First-principles data

Q: What does PBEsol on HSE06 geometries give for Pd on the In site in c-In2O3 (charge 0, spin 1/2, on the In site with 6 O at a mean 2.18 Å, about Ci symmetry, nucleus: In with 6 O at 2.14 to 2.24 Å, 3.35 Å from the atom with the most spin, mean of 2 alike, the lower in axial coupling's size of 2 such) (remark: rough, as it's sensitive to the k-mesh; the isotropic part lacks core polarization)?
A: The Fermi contact hyperfine parameter a of ¹¹⁵In is -37.8 MHz and the b(¹¹⁵In) (A∥ = a + 2b) is 1.17 MHz.

Q: What does HSE06 hybrid DFT give for the complex formed by C on the P site and C on the P site in zinc blende InP (F-43m) (charge +1, spin 1/2, about Cs symmetry, nucleus: In with 1 C at 2.35 Å, 2 P at 2.61 Å and 1 In at 3.08 Å, 3.75 Å from the atom with the most spin) (remark: this charge is never the stable one; the isotropic part lacks core polarization)?
A: The Fermi contact hyperfine parameter a of ¹¹⁵In is 866 MHz and the b(¹¹⁵In) (A∥ = a + 2b) is 29.7 MHz.